Simulation summary

According to r2SCAN, SnSiGe₈C₂ in #8 has an average DOS within approximately ±0.4 eV of the Fermi level of 0.070 states/eV per atom.
When undoped AlN (zincblende, F-43m) is measured, the band gap is 5.34 eV. According to r2SCAN+rVV10, neutral interstitial H in zinc-blende aluminium nitride (54 atoms/cell) has a computed largest eigenvalue gap in the neighborhood of the Fermi level of 3.837 eV and a computed energy separation between the highest filled and lowest empty states of 0.000 eV.
According to PBEsol, a (100) slab of CeNi₂Ge₂ in #139 (film thickness 6.1 Å) has a magnetic moment per atom of 0.10 Bohr magnetons per atom.
According to LDA, GaAl₅N₃As₃ in #156 has an average DOS within approximately ±0.4 eV of the Fermi level of 0.088 states/eV per atom.